First-principles data

crystal; space group; system; method; remark; ³³S hfcc a_iso [MHz]; uniaxial hyperfine constant (A∥ − a)/2 of sulfur-33 [MHz]
monoclinic O₂Zr; No. 14; S_O, charge +1, spin 1/2, on the O site with 3 Zr at a mean 2.09 Å, about C1 symmetry, nucleus: S with 2 O at 2.34 to 2.60 Å and 4 Zr at 2.45 to 2.94 Å, part of the defect and with the most spin; DD-PBE0 on HSE06 geometries; "this charge is never the stable one; the isotropic part lacks core polarization"; 24.8; 58.0
diamond cubic Si; No. 227; S_Si–Se_Si, charge +1, spin 1/2, about C3v symmetry, nucleus: S with 3 Si at 2.29 Å, part of the defect, 2.29 Å from the atom with the most spin; HSE06; "probably depends on the cell's size; sensitive to the k-mesh; the isotropic part lacks core polarization"; 117; 0.98
monoclinic HfO₂; No. 14; S_O–Sn_Hf, charge -1, spin 1/2, on the O site with 3 Hf at a mean 2.08 Å, about C1 symmetry, nucleus: S with 1 Sn at 2.38 Å, 3 Hf at 2.39 to 3.06 Å and 1 O at 2.69 Å, part of the defect, 2.38 Å from the atom with the most spin; DD-PBE0 on HSE06 geometries; "this charge is never the stable one; the isotropic part lacks core polarization"; 42.8; 15.3